Simulation summary

a mean-field microkinetic model on r2SCAN+rVV10//rev-vdW-DF2 (worse than guessing on published processes) run on thermal ALD of TaSi2 on Si-terminated TaSi2(10-12) from Ta(CH3O)5, then SiH2I2, doses: 10 Pa for 2 s then 100 Pa for 10 s, with 5 s purges (remark: this model missed its lab check; growth from the precursor alone may be false; the model has no sink for the precursor's carbon, so any that stays limits growth; some by-products' volatility is assumed; saturation is unsure, as dense layers rebuild the surface; no growth of TaSi2, with solid SiO2 favoured; that may be false, as this functional puts deposition too far uphill; not yet steady) finished: net Si atom uptake per ALD cycle at 400 °C = 0.021 atoms/nm², net Ta atom uptake per ALD cycle at 400 °C = 0.010 atoms/nm²
a mean-field microkinetic model on rev-vdW-DF2 (worse than guessing on published processes) run on thermal ALD of TiSi on Si-terminated TiSi(210) (axes b < c < a) from Ti(N(CH3)2)3Cp, then Si3H8, doses: 10 Pa for 2 s then 100 Pa for 10 s, with 5 s purges (remark: this model missed its lab check; the model has no sink for the precursor's carbon, so any that stays limits growth; no growth of TiSi, with solid SiC favoured; that may be false, as this functional puts deposition too far uphill) finished: net Si atom uptake per ALD cycle at 400 °C = 0.00 atoms/nm², net Ti atom uptake per ALD cycle at 400 °C = 0.00 atoms/nm²
a mean-field microkinetic model on r2SCAN+rVV10//rev-vdW-DF2 (worse than guessing on published processes) run on thermal atomic layer deposition of TiSi2 from Ti(CH3)Cl3 followed by SiH4 and then H2 on the Si/Ti-terminated (131) surface of C54-TiSi2 (indexed with a < b < c), doses: 10 Pa for 2 s then 100 Pa for 10 s then 100 Pa for 10 s, with 5 s purges (remark: this model missed its lab check; growth from the precursor alone may be false; the model has no sink for the precursor's carbon, so any that stays limits growth; some by-products' volatility is assumed; saturation is unsure, as dense layers rebuild the surface; self-limited growth) finished: net Si atom uptake per ALD cycle at 300 °C = 1.5 atoms/nm², net Ti atom uptake per ALD cycle at 300 °C = 0.77 atoms/nm², net Si atom uptake per ALD cycle at 400 °C = 2.2 atoms/nm², net Ti atom uptake per ALD cycle at 400 °C = 1.1 atoms/nm²
a mean-field microkinetic model on rev-vdW-DF2 (worse than guessing on published processes) run on thermally activated (plasma-free) ALD of Ti5Si3 on Ti5Si3(0001) exposing both Si and Ti, half-cycles in the order Ti(C6H6)2, SiH2Cl2, doses: 10 Pa for 2 s then 100 Pa for 10 s, with 5 s purges (remark: this model missed its lab check; growth from the precursor alone may be false; the model has no sink for the precursor's carbon, so any that stays limits growth; some by-products' volatility is assumed; etching; that may be false, as this functional puts deposition too far uphill; the amount may depend on the film's assumed reach) finished: net Si atom uptake per ALD cycle at 300 °C = -5.6 atoms/nm², net Ti atom uptake per ALD cycle at 300 °C = -9.4 atoms/nm², net Si atom uptake per ALD cycle at 400 °C = -5.6 atoms/nm², net Ti atom uptake per ALD cycle at 400 °C = -9.4 atoms/nm²